DFT results

## ordered InP0.5Sb0.5 in P3m1, No. 156, -1% biaxial strain parallel to (0001)
PBE+D3 results
density of electronic states g(E) within roughly 0.2 eV on either side of the Fermi level: 0.047 states/eV per atom